Computed values

a-In–Ga–Zn–O with cation ratio In:Ga:Zn = 3:2:1, In atom (neighbours O at 2.01, 2.05, 2.10, 2.15, 2.40 and 2.63 Å; nearest metal Ga at 2.94 Å; 3.39 Å from the defect) at interstitial H (charge +1; as a hydroxyl; nearest metals Zn at 2.4 Å, Ga at 2.5 Å, In at 2.6 Å, In at 2.9 Å and Ga at 3.0 Å) by LAK on r2SCAN geometries (remark: such values missed their lab check, which had only other elements; a learned potential made the glass) -> indium-115 quadrupolar coupling C_Q -294 MHz, quadrupolar asymmetry parameter η_Q 0.34